DFT results

LDA gives a Zn<sub>Pt</sub> center (next to 8 Pt and 4 Rh) in Rh<sub>3</sub>Pt<sub>5</sub> [I4/mmm, No. 139] (20% Zn doping) a density of states within about 0.4 eV of the Fermi energy of 1.091 states/eV per atom.
rev-vdW-DF2 predicts that TaBSe [R-3m, No. 166] has a density of states within about 0.2 eV of the Fermi energy of 0.198 states/eV per atom.
PBEsol predicts that an Ag<sub>i</sub><sup>0</sup> center in KAgRuF<sub>6</sub> [P312, No. 149] (27-atom supercell, referenced to the pure elements) has a formation energy of 1.36 eV.
r2SCAN gives a Ge<sub>B</sub> center (site 2 of 2) in LiZnBO<sub>3</sub> [P-1, No. 2] (on 1 of 8 sublattice sites) a net magnetic moment of the simulation cell (spin only) of 1 Bohr magnetons and a max. atomic spin moment m<sub>s</sub> of 0.132 Bohr magnetons.
PBEsol predicts that Ti<sub>3</sub>VC<sub>3</sub> [Cmcm, No. 63] has a frequency of the lowest Γ-point optical mode (negative values denote imaginary frequencies) of 186.5 cm-1.
PBEsol gives a neutral Y vacancy (next to 3 Ge and 3 Te) in Y6Ge2BiTe3 [C2/m] (36-atom cell, from the pure elements) (remark: doubtful: it relaxed to a cell whose proportions differ from the given one's by over 8%) a formation energy of 4.28 eV.
HSE06 gives Br substituting for Mg in MgC2 [P42/mnm] (1 in 16) a lattice constant a of 3.935 Å, a lattice constant c of 5.027 Å and a relative variation of the volume per atom of 1.939 %.
N12 predicts that a Rb<sub>i</sub><sup>0</sup> center in Cs<sub>2</sub>RbAlCl<sub>6</sub> [Fm-3m, No. 225] (30-atom supercell, referenced to the pure elements) (remark: doubtful: it includes the strain energy of another functional's geometry) has a formation energy of 1.63 eV.
PBEsol gives MnNiS<sub>4</sub> [Imma, No. 74] (remark: not the ground state) a bulk modulus B of 46 GPa.
r2SCANh predicts that a Ti<sub>Ca</sub> center in CaAl<sub>2</sub>O<sub>4</sub> [P2<sub>1</sub>/m, No. 11] (on 1 of 4 sublattice sites) has a calculated gap between the highest occupied and lowest unoccupied levels of 3.109 eV, a net magnetic moment of the simulation cell (spin only) of 2 Bohr magnetons and a max. atomic spin moment m<sub>s</sub> of 1.550 Bohr magnetons.
r2SCAN gives a F<sub>i</sub><sup>0</sup> center in Na<sub>5</sub>HCl<sub>4</sub> [I4/mmm, No. 139] (30-atom supercell, referenced to the pure elements) a formation energy of -0.52 eV.
rigid-ion Morse (force field) predicts that Zn<sub>4</sub>SiGeO<sub>8</sub> [I-4, No. 82] has a v<sub>t</sub> (polycrystal) of 2.883 km/s and a θ<sub>D</sub> from elastic constants of 425.8 K.
HISS gives the (110) surface of CuV2O6 [P-1] (12.8 Å film) a calculated band gap E<sub>g</sub> of 4.02 eV.
rMS-RPBEl predicts that CaY<sub>5</sub>Ru<sub>4</sub>(101) [P4/mmm, No. 123] (10.0 Å slab) has a density of states within about 0.2 eV of the Fermi energy of 0.902 states/eV per atom.
r2SCAN+SOC predicts that Nb<sub>5</sub>AsTe<sub>2</sub> [Pm, No. 6] (long dopant–dopant distance) (remark: doubtful: it includes the strain energy of another functional's geometry) has a binding energy E<sub>b</sub> of the defect pair (negative for attraction) of -1.152 eV.
r2SCAN predicts that Ba<sub>3</sub>Zn<sub>2</sub>P<sub>4</sub>(010) [C2/m, No. 12] (8.6 Å slab) has an electron affinity χ of 2.38 eV.